formula; case; functional; remark; highest harmonic wavenumber of the defect's atoms, with the host held [cm-1]; Bader charge of that O [e]
O_i in a-In-Ga-O (In:Ga = 1:5); charge -2, as an oxide ion, with O bonded to Ga at 1.95 Å, Ga at 1.97 Å, Ga at 1.98 Å, In at 2.19 Å; r²SCAN; a learned potential made the glass; 560; -1.31